Computed values

* silyl-transfer reaction MoF5 + SiH4 → Mo(SiH3)F4 + HF in the gas phase: transition-state theory with Eckart tunneling on ωB97M-V//ωB97X-D3(BJ) (remark: not checked against measurements) base-10 logarithm of the limiting high-pressure rate constant k∞ in cm³ molecule⁻¹ s⁻¹ at 100 °C -33.3, base-10 logarithm of the limiting high-pressure rate constant k∞ in cm³ molecule⁻¹ s⁻¹ at 200 °C -29.1, base-10 logarithm of the limiting high-pressure rate constant k∞ in cm³ molecule⁻¹ s⁻¹ at 300 °C -26.3, base-10 logarithm of the limiting high-pressure rate constant k∞ in cm³ molecule⁻¹ s⁻¹ at 400 °C -24.2
* displacement of 2 H2O from [Fe(H2O)6]²⁺(aq) by C2O4²⁻(aq) to form [Fe(C2O4)(H2O)4](aq), ligand, in any protonation state: oxalate: LC-ωPBE-D3(BJ)/SMD//B3LYP-D4 with no outer waters (remark: the same calculation in ωB97M-V/SMD missed its lab check; the method's mean absolute error on like measurements is 8.8 log units) log stability constant (log₁₀ K) at 25 °C 14.0
* clean (100) surface of TiN, reaction SiMe3(NEt2) → SiMe3* + NEt2* (SiMe3(NEt2) = (diethylamino)trimethylsilane), slab cell with a surface area of 1.16 nm²: rev-vdW-DF2//r2SCAN+rVV10 (remark: not checked against measurements) reaction energy from the separated reactants to the adsorbed products, with the surface annealed -0.05 eV
* aqueous cleavage of the Si-Si bond of Si(SiH3)(PH2)(OH)-SiH3 (a cluster model of silicon with phosphorus) by HF2⁻, 3 extra explicit H2O, [etchant] = 1 M, associative pathway: ωB97M-V/SMD//B3LYP-D4 (remark: this method missed its lab check; the change with temperature is unreliable) activation free energy at 80 °C (largest rise from the reactants or any earlier minimum) 82.4 kJ/mol, common logarithm of the transition-state theory (TST) rate per bond per second in 1 molar etchant at 80 °C 0.7
* N_O in amorphous In-Ga oxide (In:Ga = 1:2), O site with Ga–O = 1.83 Å and In–O = 2.06, 2.15 Å before defect formation, EF = E_CBM, chemical potentials from ½N2 and ½O2: DD-PBE0 (remark: a learned potential made the glass; not checked against measurements, and a related check on crystals missed; one site in one model) ΔEf (charge +1) 5.35 eV, ΔEf (charge -1) 2.58 eV
* I-precovered Rh(111) (4.0 I per nm²) with adsorbed RhF, lateral cell area: 1.01 nm²: RPBE//rev-vdW-DF2 (remark: the same calculation in rev-vdW-DF2 missed its lab check on clean surfaces) formation energy, ΔE_form, using solid Rh, HF gas and H2 gas as references 1.20 eV, change in adsorption energy relative to the clean surface (positive = weaker binding) 0.20 eV
* amorphous In-Ga-Zn oxide (In:Ga:Zn = 4:1:1), O atom (bonded to 3 In; 2.81 Å from the defect) at interstitial H (charge +1; as a hydroxyl; nearest metals In at 2.6 Å, Zn at 2.6 Å, In at 2.7 Å, In at 2.8 Å and Ga at 3.2 Å): HSE06 on r2SCAN geometries (remark: such values missed their lab check; a learned potential made the glass) electric quadrupole coupling constant C_Q of the O-17 nucleus 6.33 MHz
* P2 adsorbed on Si-terminated IrSi(011) (axes b < a < c): r2SCAN+rVV10//rev-vdW-DF2 (remark: the same calculation in rev-vdW-DF2 missed its lab check) E_f (vs. PH3(g), H2(g)) -2.15 eV
* the gas-phase dissociative ionization e⁻ + MnBr(CO) → Mn(CO) + Br⁺ + 2 e⁻: B2GP-PLYP-D3(BJ)//ωB97X-D3(BJ) (remark: not checked against measurements; spin-contaminated; a ligand is only loosely held, with no true bond) 0 K thermochemical limit for the reaction 14.81 eV
* fluorinated (-111) facet of m-HfO2 carrying 18.3 F per square nanometre, reaction Hf* + 4 F* + 4 Si(CH3)3(OCH3)(g) → Hf vacancy + Hf(OCH3)4(g) + 4 SiF(CH3)3(g) at a top Hf atom (originally bonded to already come out onto the surface, 6.3 Å from its site, and has 6 F), with surface reconstruction, 1.31 nm² surface cell: RPBE//r2SCAN+rVV10 (remark: r2SCAN+rVV10 missed its lab check on which materials etch; the surface has many rebuilt forms, and lower ones may exist; the surface is metastable, as it has a lower form) overall ΔE per removed atom 0.68 eV
* tetragonal (P42/nmc) ZrO2 with Nd on 6.25% of the cation sites and compensating vacancies on 1.56% of the O sites, stress-free, one quasi-random Zr30Nd2O63 cell: HSE06 on r2SCAN+rVV10 geometries (remark: the same calculation in r2SCAN+rVV10 missed its lab check) relative energy (polar Pca2_1 phase = 0) 4.3 meV per formula unit
* reaction Co(tmeda)Cl2* → Co(CH3N(CH2)CH2CH2N(CH3)CH3)Cl2* + H* on Al/Co-terminated CoAl(110), tmeda: tetramethylethylenediamine: r2SCAN+rVV10//rev-vdW-DF2 (remark: this method puts whole depositions too far uphill; the energy of spin polarization is rev-vdW-DF2's; may be off by tenths of an eV, from the treatment of spin; the slab's lower magnetic state isn't used) reaction energy for separately adsorbed reactants and products -0.84 eV
* MoSi2 [No. 139], unsupported (110) film with a thickness of 1.81 nm, made, slab of 8 atomic layers, ordered H adlayer (5.6 atoms/nm²) on the top surface, 300 K, transport along [1-10]: RPBE on rescaled r2SCAN geometries (remark: not checked against measurements) ballistic conductance per unit width at E − EF = -0.2 eV 8.06 G₀/nm, ballistic conductance per unit width at E − EF = -0.1 eV 5.80 G₀/nm, ballistic conductance per unit width at E − EF = +0.1 eV 6.82 G₀/nm, ballistic conductance per unit width at E − EF = +0.2 eV 7.65 G₀/nm
* polar orthorhombic (Pca21) HfO2 with La on 12.5% of the cation sites and Ta on 12.5% of the cation sites, stress-free, single Hf24La4Ta4O64 special quasirandom structure, collective polarization reversal through the nonpolar tetragonal intermediate: r2SCAN+rVV10 (remark: the polar phase is strongly distorted; the tetragonal structure is no minimum here, so the path may pass by others) average volume per cation in the transition-state structure 35.02 Å^3, calculated energy gap (at the transition state) 4.18 eV
* monoclinic HfO2, copper replacing hafnium, charge -1, spin 1, about C1 symmetry, nucleus: O with 1 Cu at 1.92 Å and 2 Hf at 2.03 to 2.10 Å, 1.92 Å from the atom with the most spin, mean of 2 alike: r2SCAN on HSE06 geometries (remark: the ground state is unsure) nuclear quadrupole coupling constant of ¹⁷O -4.66 MHz, Voronoi atomic spin population ρ 0.178 electrons
* antimony interstitial in hydrogenated silicon nitride glass (SiN:H), 20 at.% hydrogen, EF = (E_VBM + E_CBM)/2: HSE06 on r2SCAN geometries (remark: not checked against measurements; the glass is a bond-switching model; no lower charge was tried) most stable charge state 0.00 e